compound; symmetry; functional; magnetization M [Bohr magnetons per atom]
Y₂MnS₄; #36; r²SCAN; 0.00
Sc₂SiS; #141; r²SCAN; 0.00